{"compound": "orthorhombic Ga2TaSbO8", "space_group": "Cmmm", "method": "PBEsol", "hole effective mass (harmonic mean over directions) [mₑ]": 1.580, "Voigt–Reuss–Hill shear modulus [GPa]": 99.94, "VRH-averaged elastic modulus E [GPa]": 257.9, "VRH Poisson's ratio": 0.290, "speed of sound (longitudinal, polycrystalline) [km s⁻¹]": 6.840}
{"compound": "tetragonal CeBiTe", "space_group": "P4/nmm", "system": "lattice parameters set to LaBiTe values", "method": "PBEsol+U+SOC", "average DOS within approximately ±0.2 eV of the Fermi level [states/eV per atom]": 2.979, "largest local spin magnetic moment μ_spin [μB]": 0.706, "maximum absolute m_orb over all atomic sites [μB]": 1.195}
{"compound": "monoclinic Sn4S3Te", "space_group": "C2/m", "system": "lattice parameters set to Ge4S3Te values", "method": "r2SCAN", "mean nearest-neighbor separation [Å]": 2.730, "⟨d_NN⟩ (Sn site, 6-fold coordination) [Å]": 2.790}
{"compound": "cubic MnHg3Se4", "space_group": "P-43m", "system": "-0.5% biaxial strain parallel to (111)", "method": "PBEsol", "remark": "doubtful: the differences between the cells may be largely numerical noise or rounding", "orbital magnetic moment of the most magnetic element [μB]": 0.013}
{"compound": "trigonal HfCo2P2", "space_group": "P-3m1", "method": "LDA", "average DOS within approximately ±0.2 eV of the Fermi level [states/eV per atom]": 0.795}
{"compound": "orthorhombic HfNb2MoAs4", "space_group": "Pmm2", "system": "lattice parameters set to TaNb2MoAs4 values", "method": "SCAN", "remark": "doubtful: the average over energy may be far from the value at the Fermi level itself, and can even change the other way", "average DOS within approximately ±0.2 eV of the Fermi level [states/eV per atom]": 0.259}
{"compound": "NiNb2S4Se2", "space_group": "C2/m", "method": "r2SCAN+D3(BJ)", "unit cell dimension a [Å]": 12.10, "length of lattice vector b [Å]": 3.312, "c lattice constant [Å]": 9.837, "calculated density [g/cc]": 4.988, "mean nearest-neighbor separation [Å]": 2.342, "β (conventional cell) [degrees]": 116.4}
{"compound": "TaW3S7Te", "space_group": "P3m1", "method": "PBEsol+SOC", "theoretical bandgap [eV]": 0.00}
{"compound": "rhombohedral WTaCo3Ir", "space_group": "R3m", "method": "HSE12", "average DOS within approximately ±0.2 eV of the Fermi level [states/eV per atom]": 0.410}
{"compound": "monoclinic TlSeS", "space_group": "P21/c", "method": "PET-MAD-S 1.6 (machine-learned potential)", "volume [A^3/atom]": 29.3}
{"compound": "monoclinic Rb2Na2AuBr2Cl", "space_group": "P2/m", "method": "LDA", "remark": "doubtful", "hole effective mass (harmonic mean over directions) [mₑ]": 0.838}
{"compound": "tetragonal Fe2CoNi9", "space_group": "P4/mmm", "method": "LDA", "average DOS within approximately ±0.4 eV of the Fermi level [states/eV per atom]": 1.110, "spin polarization near the Fermi level [%]": -61.70, "largest local spin magnetic moment μ_spin [μB]": 2.646}